Computed values

Task: estimate the DFT (r2SCAN) result for chalcopyrite GaAlN2 (for T = 600 K).
Answer: median phonon mean free path for heat conduction 150 nm, median velocity of the phonons responsible for heat conduction 4.9 km/s and median τ of heat-carrying phonons 28 ps

Task: estimate the r²SCAN+rVV10 result for CrNbS5 (P2_1/m) (for T = 600 K).
Answer: third-order force as a percentage of the second-order force for classical thermal displacements 24, four-phonon percentage of the total scattering rate of heat-carrying phonons 8 and percentage of κ_lat carried by phonon coherences 6

Task: estimate the DFT (r2SCAN) result for Na2UTeO7 (Ama2).
Answer: square root of the per-axis mean-square displacement (MSD) of Na at 0 K 0.073 Å, square root of the per-axis mean-square displacement (MSD) of U at 0 K 0.027 Å, square root of the per-axis mean-square displacement (MSD) of Te at 0 K 0.028 Å and square root of the per-axis mean-square displacement (MSD) of O at 0 K 0.060 Å

Q: What does HSE06 with spin–orbit coupling give for AgZn2GaSe4 (Pm)?
A: The undoped electrical conductivity over relaxation time along the third principal axis at 300 K is 2.5e-05 ×10¹⁸ per Ω m s, the undoped electrical conductivity over relaxation time along the third principal axis at 600 K is 0.013 ×10¹⁸ per Ω m s and the undoped electrical conductivity over relaxation time along the third principal axis at 900 K is 0.14 ×10¹⁸ per Ω m s.